At the r2SCAN level, Cr2NiPd9 (P4/mmm) shows a compression modulus of 173 GPa.
According to r2SCAN+rVV10, tetragonal Br7 Cs3 Sr2 (I4/mmm) has a V_zz at the Sr nucleus of -0.93 ×10²¹ V/m², an electric field gradient asymmetry η at the strontium nucleus of 0.00, a magnitude of the Sr quadrupole coupling constant of 6.89 MHz and a position of the highest-frequency peak in the strontium NQR spectrum of 1.15 MHz.